First-principles data

1. KBr2 (space group C2/m), (010) surface, 9.8 Å film: HSE06 hybrid DFT calculated smallest direct gap 3.324 eV